Calculated properties

Calculations on Nb_{Dy} in dysprosium niobate (space group #88) (under the most favorable growth conditions for the defect) with r2SCAN with HSE06 band edges (remark: further charges may be stable) yield a formation energy with the Fermi level at midgap of -0.69 eV. Calculations on V_{Se} in Hg₂CdTe₂Se (space group #36) (under the most favorable growth conditions for the defect) with r2SCAN+rVV10 with HSE06 band edges (remark: further charges may be stable) yield a formation energy with the Fermi level at midgap of 1.11 eV. With r2SCAN with HSE06 band edges, we obtain for V_{O} in NaErO₂ (space group #15) (8f position, fractional coordinates 0.21, 0.44, 0.21, synthesis conditions most favouring the defect) a formation energy with the Fermi level at midgap of 0.85 eV. Calculations on Hᵢ in Ag₂BeSiS₄ (space group #82) (under the most favorable growth conditions for the defect) with r2SCAN with HSE06 band edges yield a formation energy with the Fermi level at midgap of 1.99 eV.